Q: What does rev-vdW-DF2 give for subsurface interstitial B under the Ru/Si-terminated CsCl-type RuSi(110) surface (1.4 B atoms/nm², most stable site 2.15 to 4.3 Å deep)?
A: The largest displacement of a host atom is 0.51 Å and the strain energy of the host lattice is 1.62 eV.

Task: estimate the rev-vdW-DF2 result for the transition state for H diffusion into Co/Si-terminated CoSi(100) (the most weakly bound atom of an adsorbed layer of 10.3 H atoms/nm² (8 per cell), with the others left on the surface, between its most stable site on the surface and that up to 2.15 Å deep).
Answer: largest displacement of a host atom (in the cell, from all its H atoms together) 0.14 Å and strain energy of the host lattice (in the cell, from all its H atoms together) 0.42 eV

Task: estimate the rev-vdW-DF2 result for subsurface nitrogen occupying an interstitial position in Si-terminated C54-type TiSi$_{2}$(111) (axes a < b < c, the most weakly bound atom of an adsorbed layer of 4.4 N atoms/nm² (3 per cell), with the others left on the surface, most stable site 2.15 to 4.3 Å deep) (remark: the clean surface is partly reconstructed).
Answer: largest displacement of a host atom (in the cell, from all its N atoms together) 0.63 Å and strain energy of the host lattice (in the cell, from all its N atoms together) 1.65 eV

Task: estimate the rev-vdW-DF2 result for Rh(111) with N at the transition state for inward diffusion (the most weakly bound atom of an adsorbed layer of 10.6 N atoms/nm² (6 per cell), with the others left on the surface, between its most stable site up to 2.15 Å deep and that 2.15 to 4.3 Å deep).
Answer: largest displacement of a host atom (in the cell, from all its N atoms together) 0.95 Å and strain energy of the host lattice (in the cell, from all its N atoms together) 4.25 eV

Q: What does rev-vdW-DF2 give for subsurface interstitial H under the Si-terminated MnP-type RhSi(011) surface (axes b < a < c, 1.3 H atoms/nm², most stable site up to 2.15 Å deep)?
A: The largest displacement of a host atom is 0.11 Å and the strain energy of the host lattice is 0.12 eV.

Task: estimate the rev-vdW-DF2 result for the transition state for diffusion of Cl into the Al-terminated θ-CuAl2(001) surface (1.4 Cl atoms/nm², between its most stable site up to 2.15 Å deep and that 2.15 to 4.3 Å deep).
Answer: largest displacement of a host atom 1.03 Å and strain energy of the host lattice 1.97 eV

Q: What does rev-vdW-DF2 give for the B adatom on the mixed Al/Sc-terminated Al$_{3}$Sc(111) surface (1.1 B atoms/nm², most stable site)?
A: The largest displacement of a host atom is 0.40 Å and the strain energy of the host lattice is 0.63 eV.

Q: What does rev-vdW-DF2 give for the transition state for O penetration into the Si-terminated IrSi(011) surface (axes b < a < c, 1.3 O atoms/nm², between its most stable site up to 2.15 Å deep and that 2.15 to 4.3 Å deep)?
A: The largest displacement of a host atom is 0.64 Å and the strain energy of the host lattice is 1.35 eV.

Q: What does rev-vdW-DF2 give for the transition state for O penetration into the Al-terminated Al$_{3}$Ti(110) surface (the most weakly bound atom of an adsorbed layer of 10.0 O atoms/nm² (7 per cell), with the others left on the surface, between its most stable site on the surface and that up to 2.15 Å deep) (remark: the layer reconstructs the surface, and other reconstructions may be lower)?
A: The largest displacement of a host atom (in the cell, from all its O atoms together) is 0.89 Å and the strain energy of the host lattice (in the cell, from all its O atoms together) is 1.48 eV.

Q: What does rev-vdW-DF2 give for the transition state for diffusion of H into the Sc-terminated ScSi(010) surface (axes c < a < b, 1.7 H atoms/nm², between its most stable site on the surface and that up to 2.15 Å deep)?
A: The largest displacement of a host atom is 0.22 Å and the strain energy of the host lattice is 0.19 eV.

Q: What does rev-vdW-DF2 give for subsurface interstitial O under the Al(111) surface (2.0 O atoms/nm², most stable site 2.15 to 4.3 Å deep)?
A: The largest displacement of a host atom is 0.17 Å and the strain energy of the host lattice is 0.25 eV.

Task: estimate the rev-vdW-DF2 result for the B adatom on the mixed Ni/Si-terminated NiSi(111) surface (axes b < a < c, 1.3 B atoms/nm², most stable site).
Answer: largest displacement of a host atom 0.30 Å and strain energy of the host lattice 0.34 eV

Q: What does rev-vdW-DF2 give for Pd(100) with C at the transition state for inward diffusion (1.6 C atoms/nm², between its most stable site up to 2.15 Å deep and that 2.15 to 4.3 Å deep)?
A: The largest displacement of a host atom is 0.37 Å and the strain energy of the host lattice is 0.85 eV.

Q: What does rev-vdW-DF2 give for interstitial nitrogen just below the ruthenium (0001) surface (the most weakly bound atom of an adsorbed layer of 5.2 N atoms/nm² (3 per cell), with the others left on the surface, most stable site 2.15 to 4.3 Å deep)?
A: The largest displacement of a host atom (in the cell, from all its N atoms together) is 0.20 Å and the strain energy of the host lattice (in the cell, from all its N atoms together) is 1.41 eV.

Q: What does rev-vdW-DF2 give for atomic F on the Mo(110) surface (the most weakly bound atom of an adsorbed layer of 5.3 F atoms/nm² (3 per cell), with the others left on the surface, most stable site)?
A: The largest displacement of a host atom (in the cell, from all its F atoms together) is 0.17 Å and the strain energy of the host lattice (in the cell, from all its F atoms together) is 0.40 eV.

Task: estimate the rev-vdW-DF2 result for the transition state for diffusion of H into the Al-terminated RuAl(100) surface (1.4 H atoms/nm², between its most stable site up to 2.15 Å deep and that 2.15 to 4.3 Å deep).
Answer: largest displacement of a host atom 0.21 Å and strain energy of the host lattice 0.32 eV

Task: estimate the rev-vdW-DF2 result for interstitial nitrogen just below the tantalum (110) surface (1.6 N atoms/nm², most stable site up to 2.15 Å deep).
Answer: largest displacement of a host atom 0.58 Å and strain energy of the host lattice 1.03 eV

Task: estimate the rev-vdW-DF2 result for the transition state for diffusion of H into the stepped Ir(211) surface (1.4 H atoms/nm², between its most stable site up to 2.15 Å deep and that 2.15 to 4.3 Å deep).
Answer: largest displacement of a host atom 0.16 Å and strain energy of the host lattice 0.40 eV

Task: estimate the rev-vdW-DF2 result for an interstitial O atom beneath the tetragonal WSi$_{2}$(112) surface with Si termination (the most weakly bound atom of an adsorbed layer of 9.7 O atoms/nm² (8 per cell), with the others left on the surface, most stable site up to 2.15 Å deep) (remark: the layer reconstructs the surface, and other reconstructions may be lower; metastable, as a structure with another adatom moved lies lower).
Answer: largest displacement of a host atom (in the cell, from all its O atoms together) 1.44 Å and strain energy of the host lattice (in the cell, from all its O atoms together) 5.04 eV

Task: estimate the rev-vdW-DF2 result for subsurface interstitial F under the Pt(111) surface (2.1 F atoms/nm², most stable site up to 2.15 Å deep) (remark: metastable, as a structure with a displaced host atom lies lower).
Answer: largest displacement of a host atom 1.02 Å and strain energy of the host lattice 2.20 eV

Q: What does rev-vdW-DF2 give for the transition state for F penetration into the Si-terminated CoSi$_{2}$(111) surface (2.0 F atoms/nm², between its most stable site up to 2.58 Å deep and that 2.58 to 5.16 Å deep)?
A: The largest displacement of a host atom is 0.78 Å and the strain energy of the host lattice is 2.72 eV.

Task: estimate the rev-vdW-DF2 result for atomic C on the Al/Co-terminated CoAl(110) surface (1.5 C atoms/nm², most stable site).
Answer: largest displacement of a host atom 0.27 Å and strain energy of the host lattice 0.47 eV

Q: What does rev-vdW-DF2 give for the transition state for diffusion of H into the Cu(111) surface (the most weakly bound atom of an adsorbed layer of 15.8 H atoms/nm² (8 per cell), with the others left on the surface, between its most stable site on the surface and that up to 2.15 Å deep)?
A: The largest displacement of a host atom (in the cell, from all its H atoms together) is 0.19 Å and the strain energy of the host lattice (in the cell, from all its H atoms together) is 0.37 eV.

Q: What does rev-vdW-DF2 give for subsurface interstitial B under the ferromagnetic Co(0001) surface (2.1 B atoms/nm², most stable site 2.15 to 4.3 Å deep)?
A: The largest displacement of a host atom is 0.18 Å and the strain energy of the host lattice is 0.70 eV.

Q: What does rev-vdW-DF2 give for subsurface B_i beneath Al/Ni-terminated NiAl(110) (1.4 B atoms/nm², most stable site 2.15 to 4.3 Å deep) (remark: a whole plane shifted sideways, so it may depend on the slab's size)?
A: The largest displacement of a host atom is 0.67 Å and the strain energy of the host lattice is 1.91 eV.

Q: What does rev-vdW-DF2 give for the transition state for O diffusion into Al/Ir-terminated IrAl(110) (2.0 O atoms/nm², between its most stable site on the surface and that up to 2.15 Å deep)?
A: The largest displacement of a host atom is 0.43 Å and the strain energy of the host lattice is 1.42 eV.

Task: estimate the rev-vdW-DF2 result for atomic C on the Si-terminated TaSi2(10-12) surface (1.0 C atoms/nm², most stable site).
Answer: largest displacement of a host atom 0.48 Å and strain energy of the host lattice 1.04 eV

Q: What does rev-vdW-DF2 give for the O adatom on the mixed Al/Rh-terminated RhAl(110) surface (the most weakly bound atom of an adsorbed layer of 5.3 O atoms/nm² (4 per cell), with the others left on the surface, most stable site)?
A: The largest displacement of a host atom (in the cell, from all its O atoms together) is 0.24 Å and the strain energy of the host lattice (in the cell, from all its O atoms together) is 0.76 eV.

Q: What does rev-vdW-DF2 give for an adsorbed N atom on ZrSi$_{2}$(021) with Si termination (axes c < a < b, 1.6 N atoms/nm², most stable site)?
A: The largest displacement of a host atom is 0.16 Å and the strain energy of the host lattice is 0.20 eV.

Q: What does rev-vdW-DF2 give for the O adatom on W(110) (1.8 O atoms/nm², most stable site)?
A: The largest displacement of a host atom is 0.10 Å and the strain energy of the host lattice is 0.13 eV.

Task: estimate the rev-vdW-DF2 result for the transition state for O penetration into the Si-terminated NiSi$_{2}$(111) surface (2.0 O atoms/nm², between its most stable site up to 2.58 Å deep and that 2.58 to 5.16 Å deep).
Answer: largest displacement of a host atom 0.58 Å and strain energy of the host lattice 1.44 eV